Calculated properties

Calculations on Ca2AuZn5 [Cmcm] with r2SCAN meta-GGA yield a reflectance (λ = 450 nm) of 71 %, a reflectance (λ = 550 nm) of 75 %, a reflectance (λ = 633 nm) of 75 % and a reflectance (λ = 650 nm) of 75 %.
With r2SCAN meta-GGA, we obtain for Y2MnNi3P4 [P-4m2] an average Bader volume of Y of 14.2 Å³, an average Bader volume of Mn of 11.6 Å³, an average Bader volume of Ni of 12.2 Å³ and an average Bader volume of P of 17.5 Å³.
Calculations on Sr2AgGe2 [C2/m] with r2SCAN meta-GGA (remark: metallic, and in good metals electrons carry most of the heat) yield a K/G of 1.49, a longitudinal wave velocity of 3.88 km/s, a transverse sound velocity of 2.31 km/s, a Debye velocity of 2.56 km/s, a Debye temperature of 254 K and a minimum lattice thermal conductivity of 0.53 W/m·K.
Calculations on SnZnIrNi [F-43m, cubic] with r2SCAN meta-GGA yield an absorption cross section per particle volume (C<sub>abs</sub>/V) for a small sphere immersed in water, 400 to 700 nm of 20 μm²/μm³ and an absorption cross section per particle volume (C<sub>abs</sub>/V) for a small sphere immersed in water, 700 to 1350 nm of 8.1 μm²/μm³.
With r2SCAN meta-GGA, we obtain for InZnPt<sub>2</sub>Ba [I-4m2, tetragonal] an unscreened free-carrier plasma energy ħω_p of 5.19 eV, a minimum unscreened ħω_p over polarizations of 4.92 eV, an energy of the lowest-lying plasmon of 11.26 eV, a plasmonic quality factor −ε<sub>1</sub>/ε<sub>2</sub> at 633 nm of 0.42, a solar absorptance of an opaque sample of 40 % and a VLT (10 nm film) of 38 %.
Calculations on ErSeO<sub>3</sub>F [P2<sub>1</sub>/c, monoclinic] with r2SCAN meta-GGA yield a DOS effective mass m<sub>d</sub>* of the conduction band of 3.0 m_0, an effective density of states in the conduction band at 300 K of 1.3e+20 cm⁻³, an energy of the next conduction band above the lowest one of 0.00 eV, a m<sub>h</sub>* of 3.3 m_0, a m<sub>dh</sub>* of 8.0 m_0 and an effective density of states in the valence band at 300 K of 5.6e+20 cm⁻³.
With r2SCAN meta-GGA, we obtain for AgCs<sub>2</sub>H<sub>3</sub> [C2/c, monoclinic] a hole effective mass m<sub>h</sub>* at 5° to the [101] axis of 1.4 m_0, a b-axis hole effective mass of 3.2 m_0 and a hole effective mass m<sub>h</sub>* at 13° to the [10−1] axis of 4.5 m_0.
Calculations on La2P3N7 [C2/c] with r2SCAN meta-GGA yield an elastic stiffness constant C<sub>44</sub> of 70.2 GPa, an elastic stiffness constant C<sub>55</sub> of 107 GPa, an elastic stiffness constant C<sub>66</sub> of 56.0 GPa, an elastic stiffness constant C<sub>15</sub> of 0.6 GPa, an elastic stiffness constant C<sub>25</sub> of 12.1 GPa and an elastic stiffness constant C<sub>35</sub> of -22.6 GPa.
Calculations on IrSi<sub>2</sub> [Fm-3m, cubic] with r2SCAN meta-GGA yield a DOS at E<sub>F</sub> of 0.31 per eV per atom.
With r²SCAN+U, we obtain for V<sub>2</sub>Ca<sub>3</sub>O<sub>7</sub> [Cm, monoclinic] an electron effective mass at 43° from the normal to the ab plane of 2.0 m_0, a conduction-band effective mass along b of 2.9 m_0 and a m<sub>e</sub>* (43° from [100]) of 22 m_0.
Calculations on Ag<sub>2</sub>Pt<sub>5</sub>Mn [I4/mmm, tetragonal] with r2SCAN meta-GGA yield an unscreened free-carrier plasma energy ħω_p of 4.68 eV, a minimum unscreened ħω_p over polarizations of 3.34 eV, a plasmonic quality factor −ε<sub>1</sub>/ε<sub>2</sub> at 633 nm of 0.46, a solar absorptance of an opaque sample of 31 %, a VLT (10 nm film) of 20 % and a hyperbolic window width of 0.00 eV.
With r2SCAN meta-GGA, we obtain for Ga<sub>2</sub>Sc<sub>5</sub>Ge [I4/mcm, tetragonal] a magnitude of C<sub>Q</sub>(Ge) of 7.75 MHz and a highest pure quadrupole resonance frequency of germanium of 1.29 MHz.
Calculations on Zr2PdAl3 [P63/mmc] with r2SCAN meta-GGA yield an interband contribution to ε<sub>2</sub> at 0.5 eV of 61, an interband contribution to ε<sub>2</sub> at 0.75 eV of 51, an interband contribution to ε<sub>2</sub> at 1 eV of 34, an interband contribution to ε<sub>2</sub> at 1.25 eV of 27, an interband contribution to ε<sub>2</sub> at 1.5 eV of 21 and an interband contribution to ε<sub>2</sub> at 2 eV of 20.
Calculations on Pd3Se8 [R-3] with r2SCAN meta-GGA yield a K<sub>0</sub> of 62 GPa.
With r2SCAN meta-GGA, we obtain for Zn<sub>8</sub>PtCa<sub>3</sub> [R-3m, rhombohedral] an unscreened free-carrier plasma energy ħω_p of 4.71 eV, an energy of the lowest-lying plasmon of 11.61 eV, a plasmonic quality factor −ε<sub>1</sub>/ε<sub>2</sub> at 633 nm of 0.50, a solar absorptance of an opaque sample of 28 %, a VLT (10 nm film) of 24 % and a hyperbolic window width of 0.00 eV.
With r²SCAN+U, we obtain for Ba<sub>2</sub>FeCmO<sub>6</sub> [Fm-3m, cubic] a CIELAB lightness of 43, a color coordinate a* of 25, a CIELAB b* (+ yellow, − blue) of 14 and a metric chroma C*<sub>ab</sub> of 29.
With r²SCAN+rVV10, we obtain for CsSmSnS3 [P21/m] a ΔE(VB1–VB2) of 0.91 eV.
Calculations on Zn<sub>3</sub>Ti<sub>2</sub>Zr<sub>4</sub>C<sub>3</sub> [C2/c, monoclinic] with r2SCAN meta-GGA yield a 4d-projected electron count per Zr site in the occupied bands of 3.1, a mean energy of the filled zirconium 4d states measured from the Fermi level of -2.27 eV, a 3d-projected electron count per Ti site in the occupied bands of 2.8, a mean energy of the filled titanium 3d states measured from the Fermi level of -1.97 eV, a 3d-projected electron count per Zn site in the occupied bands of 9.9 and a mean energy of the filled zinc 3d states measured from the Fermi level of -6.98 eV.
With r²SCAN shifted to the HSE06 gap, we obtain for LaScNpO6 [P-31c] a real part of the refractive index at 589 nm with the electric field perpendicular to c of 2.12 and a refractive index along the c axis at 589 nm of 1.99.
Calculations on CdLaRbCl<sub>6</sub> [P-31c, trigonal] with r²SCAN+rVV10 shifted to the HSE06 gap yield a real part of the refractive index at 589 nm with the electric field perpendicular to c of 1.71 and a refractive index along the c axis at 589 nm of 1.68.
With r2SCAN meta-GGA, we obtain for ThRa<sub>6</sub>O<sub>8</sub> [Fm-3m, cubic] a ΔE<sub>hull</sub> of 25 meV/atom, an atomization energy per atom of 5.34 eV atom⁻¹, a ρ of 7.91 g cm⁻³ and a heat of formation with spin-orbit effects included of -2.851 eV atom⁻¹.
Calculations on Sr2Sn2Bi [Cmmm] with r²SCAN+rVV10 yield an interband contribution to ε<sub>2</sub> at 3 eV of 13 and an interband contribution to ε<sub>2</sub> at 5 eV of 5.4.
Calculations on C<sub>12</sub>H<sub>19</sub>NO<sub>6</sub> [P2<sub>1</sub>, monoclinic] with r²SCAN+rVV10 yield an average Bader volume of C of 8.2 Å³, an average Bader volume of H of 5.6 Å³, an average Bader volume of O of 14.2 Å³ and an average Bader volume of N of 11.3 Å³.
With r2SCAN meta-GGA, we obtain for SnInRhSr [R3m, rhombohedral] an unscreened plasma frequency of 4.65 eV, a root-mean-square Fermi velocity of 6.51 ×10⁵ m/s, a bulk resistivity × electron mean free path of 15.2 ×10⁻¹⁶ Ω m², a smallest intraband plasma frequency of 3.95 eV, a highest plasma frequency ω<sub>p</sub> in any direction of 4.97 eV and a ρ × λ (best axis) of 13.8 ×10⁻¹⁶ Ω m².
Calculations on Ti2CoSi2 [P4/mbm] with r2SCAN meta-GGA yield a logarithmic volume derivative of the magnetic moment of 11.0 and a modulus of hydrostatic compression of 177 GPa.
Calculations on Ba6Sb2AsSe [P21/c] with r²SCAN+rVV10 yield a 4s-projected electron count per As site in the occupied bands of 1.8, a mean energy of the filled arsenic 4s states measured from the Fermi level of -9.86 eV, a 4p-projected electron count per As site in the occupied bands of 5.0, a mean energy of the filled arsenic 4p states measured from the Fermi level of -1.93 eV, a 4p-projected electron count per Se site in the occupied bands of 5.5 and a mean energy of the filled selenium 4p states measured from the Fermi level of -3.65 eV.
With r2SCAN meta-GGA, we obtain for AuMn<sub>7</sub>N<sub>2</sub> [P4/mmm, tetragonal] a distance between the nearest manganese and nitrogen atoms of 1.99 angstrom, a NN Mn–Mn separation of 2.82 angstrom and a distance between the nearest manganese and gold atoms of 2.83 angstrom.
Calculations on BaSbF<sub>5</sub> [Pbcm, orthorhombic] with r2SCAN meta-GGA yield a 2p-projected electron count per F site in the occupied bands of 5.7 and an occupied F 2p band center relative to the valence band maximum of -3.23 eV.
With r2SCAN meta-GGA, we obtain for In<sub>10</sub>NiS<sub>10</sub> [Pbam, orthorhombic] a m<sub>e</sub>* along c of 0.074 m_0, a conduction-band effective mass along b of 0.31 m_0 and an electron effective mass along a of 0.39 m_0.
Calculations on AlSc<sub>3</sub>B<sub>4</sub> [Pmmm, orthorhombic] with r2SCAN meta-GGA yield a CIELAB lightness of 71, a color coordinate a* of -3, a CIELAB b* (+ yellow, − blue) of 0.00 and a metric chroma C*<sub>ab</sub> of 3.
Calculations on Sn<sub>3</sub>Pt<sub>5</sub>Ba [Cmcm, orthorhombic] with r2SCAN meta-GGA yield an enthalpy of formation of -0.6 eV atom⁻¹.
Calculations on Ag7TeSe3 [Cm] with r2SCAN meta-GGA yield a density of states at the Fermi level with spin-orbit coupling of 0.51 per eV per atom.